Simulation summary

formula; space group; system; functional; result
LaRhP; I41md; -; r²SCAN; DOS near EF (about ±0.4 eV) 0.542 states/eV per atom
Hf4Cr3C2N5; R3m; sulfur replacing nitrogen (site 1 of 5), S doping level: 6.67%; PBEsol; "DOS near EF (about ±0.4 eV) 0.435 states/eV per atom; DOS spin polarization near EF 26.25 %; total magnetic moment per cell 17.29 μB; largest local spin magnetic moment μ_spin 1.882 μB"
Ca2Rh3NiGa4; P-4m2; neutral Ga-on-Ca antisite, 30-atom cell; r²SCAN; DOS near EF (about ±0.4 eV) 0.393 states/eV per atom
Mg2Pd6B; Fm-3m; -; optB86b-vdW; DOS near EF (about ±0.4 eV) 0.454 states/eV per atom